compound, space group, functional, theoretical band gap [eV], measured
α-Na2UO4, -, DFT (r2SCAN), 2.13, -
spinel Y2MgS4, Fd-3m, hybrid DFT (HSE06), 2.79, Y2MgS4 (monoclinic): band gap 2.38 eV